DFT results

According to ωB97M-V//r²SCAN+rVV10, the reaction O-H* + Ir(MeCp)(chd) → O-Ir(chd)* + MeCpH (Ir(MeCp)(chd) = (1,3-cyclohexadiene)(methylcyclopentadienyl)iridium) at a full inhibitor layer of (dimethylamino)trimethylsilane (bound by SiMe3(NMe2) + H* → SiC3H9* + C2H7N; 2.8 per nm²), less one molecule per cell, on amorphous SiO2 film surface with an areal OH density of 4.1/nm² (1.45 nm² cell) (remark: not checked against measurements; one patch of a glass that a learned potential made; the slab has a lower form) has an apparent barrier (transition state vs. separated reactants) of 1.48 eV, an activation barrier relative to the adsorbed state of 2.29 eV, an increase in TS energy caused by the inhibitor, relative to the uninhibited surface, each at its best site of 0.48 eV, a reaction energy to the adsorbed products, relative to the separated reactants of 0.66 eV and a ΔEr for non-interacting reactants going to non-interacting products of 1.35 eV.
According to rev-vdW-DF2//r²SCAN+rVV10, the reaction Hf(NMe2)4 → Hf(NMe2)3* + NMe2* (Hf(NMe2)4 = tetrakis(dimethylamido)hafnium) at a full inhibitor layer of (dimethylamino)dimethyl(octyl)silane (bound by SiMe2(nOct)(NMe2) → SiC12H28N* + ½ H2; 1.9 per nm²), less one molecule per cell, on bare Ru(0001) (1.57 nm² cell) (remark: not checked against measurements; the reference layer relaxed to a lower form) has an apparent barrier (transition state vs. separated reactants) of 0.77 eV, an activation barrier relative to the adsorbed state of 1.81 eV, an increase in TS energy caused by the inhibitor, relative to the uninhibited surface, each at its best site of 3.33 eV and a reaction energy to the adsorbed products, relative to the separated reactants of 0.39 eV.